Simulation summary

Task: estimate the PET-OMat-S (machine-learned potential) result for monoclinic HfO2 (+4.5% (001) biaxial strain, out-of-plane dimension fixed).
Answer: elastic strain energy 65.42 meV atom⁻¹ and mean in-plane stress σ∥ (positive = tensile) 16.29 GPa

Task: estimate the PET-OMat-S (machine-learned potential) result for a sheet of MoVS3Te (+1.2% biaxial strain in its plane).
Answer: elastic strain energy 3.359 meV atom⁻¹ and avg. in-plane σ2D (tension > 0) 1.443 N/m

Task: estimate the rev-vdW-DF2 result for Li4TaBiNb2O12 in R3 (+3% uniaxial strain along [0001], other dimensions held) (remark: doubtful: it includes the strain energy of another functional's geometry).
Answer: elastic strain energy 0.365 meV atom⁻¹

Task: estimate the LDA result for GeSc2Se2Te2 in Imm2 (-3% (001) biaxial strain, out-of-plane dimension fixed).
Answer: elastic strain energy 28.77 meV atom⁻¹ and mean in-plane stress σ∥ (positive = tensile) -6.479 GPa

Task: estimate the PBEsol result for SnSi6C7 in R3m (+1.2% uniaxial deformation along [0001]).
Answer: elastic strain energy 2.382 meV atom⁻¹ and uniaxial stress σ (positive in tension) 5.777 GPa

Q: What does PET-MAD-S 1.6 (machine-learned potential) give for Ga2AlAs2Sb in I-4m2 (under biaxial strain of +0.5% in the (001) plane)?
A: The elastic strain energy is 0.382 meV atom⁻¹ and the mean in-plane stress σ∥ (positive = tensile) is 0.492 GPa.

Task: estimate the PET-MAD-S 1.6+D3(BJ) (machine-learned potential) result for RuO4 in C2/c (under biaxial strain of -1.5% in the (100) plane).
Answer: elastic strain energy 0.509 meV atom⁻¹ and mean in-plane stress σ∥ (positive = tensile) -0.348 GPa

Q: What does PBE give for WMo2Si6 in C222 (under biaxial strain of -1.5% in the (001) plane)?
A: The elastic strain energy is 8.248 meV atom⁻¹ and the mean in-plane stress σ∥ (positive = tensile) is -6.599 GPa.

Task: estimate the MACE-MPA-0 (machine-learned potential) result for ScAl3O6 in R3 (-1.5% biaxial strain in the (0001) plane).
Answer: elastic strain energy 6.494 meV atom⁻¹ and mean in-plane stress σ∥ (positive = tensile) -7.487 GPa

Task: estimate the r2SCAN result for CdHgSeTe in P3m1 (shear strain of +2.25% between the [0001] and [11-20] directions).
Answer: elastic strain energy 0.574 meV atom⁻¹ and τ_shear 0.250 GPa

Q: What does BLYP give for HgMgS2 in P3m1 (uniaxial [0001] strain of +2%, laterally clamped)?
A: The elastic strain energy is 2.667 meV atom⁻¹ and the uniaxial stress σ (positive in tension) is 1.562 GPa.

Q: What does PET-OMat-S (machine-learned potential) give for LiCuMn2O4 in P-1 (under biaxial strain of -1.2% in the (001) plane)?
A: The elastic strain energy is 2.352 meV atom⁻¹ and the mean in-plane stress σ∥ (positive = tensile) is -2.580 GPa.

Q: What does rigid-ion Morse (force field) give for Ge3SiO8 in R-3 (+0.8% uniaxial strain along [1-100])?
A: The elastic strain energy is 0.510 meV atom⁻¹ and the uniaxial stress σ (positive in tension) is 2.435 GPa.

Q: What does r2SCAN give for ZnSnO3 in C2/m (+3.6% uniaxial strain along [010])?
A: The elastic strain energy is 10.98 meV atom⁻¹ and the uniaxial stress σ (positive in tension) is 7.937 GPa.

Q: What does MACE-MPA-0 (machine-learned potential) give for CoAgSi2 in Pmc21 (under biaxial strain of -1% in the (100) plane) (remark: doubtful: it relaxed to a cell whose proportions differ from the given one's by over 8%)?
A: The elastic strain energy is 0.825 meV atom⁻¹ and the mean in-plane stress σ∥ (positive = tensile) is -0.964 GPa.

Task: estimate the EAM (force field) result for AgCu in P4/mmm (+1.5% uniaxial strain along [001]).
Answer: elastic strain energy 0.822 meV atom⁻¹ and uniaxial stress σ (positive in tension) 1.212 GPa